Calculated properties

r2SCAN+rVV10 run on amorphous SiO2 with 4.1 OH per nm², surface O atom (bonded to Si, and to Si of the adsorbate; 0.5 Å below the adsorbate-free surface's top heavy atom; one of 2 alike) beside the adsorbed product of the step O-H* + O-Si(SiCl3)Cl2* → (O)2Si(SiCl3)Cl* + HCl (earlier: Si2Cl6 binds at O-H and loses Cl as HCl; SiCl3 = trichlorosilyl), coverage 0.69 per nm² (remark: one small patch, and a learned potential made the glass; the surface is metastable, as it has a lower form; the product may have lower forms) finished: bonded O–Si distance = 1.63 Å, O–Si bond length to the adsorbate = 1.64 Å